1. A15 Nb3Sn in Pm-3n, Ni substituting for Sn, 1 in 8: HSE DOS within ~0.4 eV of EF 0.902 states/eV per atom
2. yttrium indium nitride (Y3InN2) in P63/mmc, No. 194, neutral Y interstitial (Y_i), calculated in a cell of 36 atoms: TASK DOS within ~0.4 eV of EF 0.239 states/eV per atom
3. calcium cobalt antimonide (CaCo6Sb4) in P-6m2, No. 187, Pb atom occupying a Sb lattice site (PbSb) (9-fold site), 1/12 substitution: HSE DOS within ~0.4 eV of EF 0.231 states/eV per atom, near-EF spin polarization 19.80 %
4. titanium molybdenum silicide (Ti4Mo2Si5) in C2/c, No. 15, Ge atom occupying a Si lattice site (GeSi) (next to 4 Mo, 3 Si and 3 Ti), 1/20 substitution: GGA-PBEsol DOS within ~0.4 eV of EF 0.511 states/eV per atom
5. MgCu4Sn in F-43m, Sb substituting for Sn, 1 in 4: GGA-PBEsol DOS within ~0.4 eV of EF 0.157 states/eV per atom
6. mercury barium copper oxide (HgBa2CuO4) in P4/mmm, No. 123, Ag atom occupying a Cu lattice site (AgCu), 1/4 substitution: vdW-DF-cx DOS within ~0.4 eV of EF 0.095 states/eV per atom
7. molybdenum monophosphide (MoP) in P3m1, No. 156, Na atom occupying a Mo lattice site (NaMo), 1/18 substitution: r²SCAN+SOC DOS within ~0.4 eV of EF 0.374 states/eV per atom
8. Zr3TiN4 in Cmmm, neutral H interstitial, 32-atom cell: HSE DOS within ~0.4 eV of EF 0.293 states/eV per atom
9. yttrium palladium phosphide (YPd4P2) in P42/mnm, No. 136, neutral Pd vacancy (VPd), calculated in a cell of 28 atoms: MS0 DOS within ~0.4 eV of EF 0.557 states/eV per atom
10. lanthanum aluminum silicide (LaAl2Si2) in I4/mmm, No. 139, neutral Si-on-Al antisite (SiAl), calculated in a cell of 45 atoms: r²SCAN DOS within ~0.4 eV of EF 0.490 states/eV per atom
11. ThSi2-type yttrium disilicide in I41/amd, No. 141, In atom occupying an Y lattice site (InY), 1/10 substitution: HISS DOS within ~0.4 eV of EF 0.334 states/eV per atom
12. tantalum molybdenum boride (TaMo2B2) in P4/mbm, No. 127, Al atom occupying a B lattice site (AlB), 1/12 substitution: SG4 DOS within ~0.4 eV of EF 0.438 states/eV per atom